We ran ωB97M-V//ωB97X-D3(BJ) on gaseous Mn(CO)(OH2) (name: aqua(carbonyl)manganese) (remark: not checked against measurements; spin-contaminated; a ground state's spin is unsure) and found that its adiabatic electron affinity (anion is a weakly bound complex of fragments) is 0.76 eV.
When gaseous SiCl2(PMe3) (name: dichloro(trimethylphosphine)silicon) is calculated with ωB97M-V//ωB97X-D3(BJ) (remark: not checked against measurements), the adiabatic electron affinity (anion is a weakly bound complex of fragments) is 0.37 eV and the VDE of the anionic complex of weakly interacting fragments is 1.56 eV.